Calculated properties

When MgFePdPt (Pmmm) (1 + 1 superlattice) is calculated with GGA-PBEsol, the average bond length from Pd to its 12 closest atoms is 2.743 Å.
When Zn2SiGeP2Sb2 (P1) (3 + 3 superlattice) is calculated with HSE, the average bond length from Ge to its 4 closest atoms is 2.488 Å.
When Ti2Ni3 (Cmcm) is calculated with r²SCAN-L, the theoretical band-gap energy is 0.00 eV.
When ScGaInAlN4 (P1) (2 + 2 superlattice) is calculated with rev-vdW-DF2 (remark: doubtful: it includes the strain energy of another functional's geometry), the E_form is -0.96 eV atom⁻¹.
We ran vdW-DF-C09 on NaCuMnTeSe (P3m1) (3 + 3 superlattice) and found that its maximum atom-resolved spin moment is 4.417 μB.
We ran v2-sregTM on TiCoRhSi (Cmme) (1 + 1 superlattice) and found that its magnetic moment is 0.06 μB/atom.
When Tm2PdPtSb2 (P-4m2) (1 + 1 superlattice) is calculated with HSE, the magnetic moment is 0.67 μB/atom.
When NbMnFe (Imma) is calculated with r²SCAN (remark: doubtful: a missing or small moment may come from starting with too little spin, or none), the E_form is 0.19 eV atom⁻¹.